First-principles data

## cubic Mn4Rh3AuSb4 in P-43m, cubic
GGA-PBEsol results
energy of mixing from MnRhSb and MnAuSb in the F-43m structure: -24.5 meV/atom